amorphous HfO2/amorphous In3GaZn2O8 heterostructure, interstitial O (charge -2; 0.7 Å into the amorphous HfO2 from the interface; nearest its centre are O at 0.0 Å, Zn at 2.0 Å and Hf at 2.1 Å) in a stack; PBEsol on HSE06 geometries (remark: atoms' shifts narrowly missed their lab check; one small model of the interface; includes a wider rearrangement of the stack); initial-state Zn 2p binding-energy shift caused by the defect (one atom 2.0 Å from the defect's centre) -0.75 eV; initial-state Hf 4f binding-energy shift caused by the defect (one atom 2.1 Å from the defect's centre) -0.09 eV; initial-state In 3d binding-energy shift caused by the defect (one atom 2.1 Å from the defect's centre) -0.81 eV; initial-state O 1s binding-energy shift caused by the defect (one atom 2.5 Å from the defect's centre) -0.45 eV; initial-state O 1s binding-energy shift caused by the defect (one atom 2.8 Å from the defect's centre, the lower in value of 2 sorts there) -0.86 eV; initial-state O 1s binding-energy shift caused by the defect (one atom 2.8 Å from the defect's centre, the higher in value of 2 sorts there) -0.18 eV